First-principles data

HSE06 (relaxed in HSE06) predicts that an O vacancy occupied by two H atoms in amorphous InGaZnO$_4$ with a cooling rate of 270 K ps⁻¹ (Fermi level at the conduction band minimum (CBM), statistics over 8 possible electron trap sites) (remark: a learned potential made the glass; not checked against measurements) has a fraction of sites with stable charge state +2 of 100 %. HISS predicts that the V_O-2H complex in a-In$_2$O$_3$ (Fermi level at the conduction band minimum (CBM), statistics over 7 possible electron trap sites) (remark: a learned potential made the glass; not checked against measurements) has a fraction of sites with stable charge state +2 of 100 %. HSE06 (relaxed in HSE06) predicts that V_O in amorphous In-Ga-Zn-O (In:Ga:Zn = 2:1:3 at. ratio) (Fermi level at the conduction band minimum (CBM), statistics over 27 possible electron trap sites) (remark: a learned potential made the glass; not checked against measurements) has a fraction of sites with stable charge state +2 of 78 % and a fraction of sites with stable charge state 0 of 22 %. HSE06 (relaxed in HSE06) predicts that an O vacancy in amorphous In-Ga-Zn oxide (In:Ga:Zn = 4:2:3) (20 sampled sites that can trap electrons, Fermi level at the conduction band minimum) (remark: a learned potential made the glass; not checked against measurements) has a fraction of sites with stable charge state +2 of 65 % and a fraction of sites with stable charge state 0 of 35 %. HSE06 (relaxed in HSE06) gives a V_O+2H complex in a-InZnO (In:Zn = 1:3) (Fermi level at the conduction band minimum (CBM), statistics over 7 possible electron trap sites) (remark: a learned potential made the glass; not checked against measurements) a fraction of sites with stable charge state +2 of 100 %.